Calculated properties

## orthorhombic Ca3PSb (space group Pmm2)
PBEsol results
maximum distance from P to its first-shell neighbors: 2.907 Å